First-principles data

Q: What does r2SCAN give for a Zn atom (bonded to 5 O; to 4 O without the defect; 3.71 Å from the defect) at interstitial H (charge -1; as a hydroxyl; nearest metals Ga at 2.5 Å, In at 2.7 Å, Zn at 3.0 Å, In at 3.4 Å and In at 3.5 Å) in amorphous phase of InGaZnO4 (270 K/ps quench) (remark: such values missed their lab check; a learned potential made the glass; it may ionize in a larger cell; metals trap two of the electrons, and in HSE06 such forms are almost never as stable as charge +1)?
A: The C_Q (e²qQ/h) of ⁶⁷Zn is 22.9 MHz and the η (EFG) is 0.73.